r2SCAN+rVV10 gives one Ar atom in standard-density a-SiO₂ network prepared by the bond-switch technique (at one cell's lowest site, centred 3.2 Å from the nearest atom of the undisturbed glass, closest contact Ar to O 3.22 Å) (remark: not checked against measurements; the glass is a bond-switching model) a binding energy of the dissolved species in the host (free gas as zero, negative if bound) of -0.25 eV and a ZPE term in the dissolution energy of 0.01 eV.